compound, system, theory, remark, quadrupole coupling C_Q of ¹⁷O [MHz], field-gradient asymmetry η
a-InGaZnO4 model prepared by cooling at 3 K/ps, "O atom (bonded to 2 In, 1 Ga and 1 Zn at 1.92 to 2.27 Å), pristine, quenched model 8", DFT-r2SCAN, such values missed their lab check; a learned potential made the glass, 1.41, 0.28